When a surface Ru atom (bonded to H, 6 Al and 4 Ru; level with the adsorbate-free surface's top heavy atom; one of 2 alike) beside reacted HF (split into F (on Al and Ru) and H (on Ru)) on clean (110) surface of RuAl (θ = 1.00 nm⁻²) is calculated with RPBE ΔSCF on r2SCAN+rVV10 geometries (remark: its lab check passed, but had no case like this; its calibration, in a metal, may not carry over; other products may be lower), the Ru 3d5/2 core-electron binding energy (CEBE) from EF on a scale anchored to one measured line is 278.66 eV.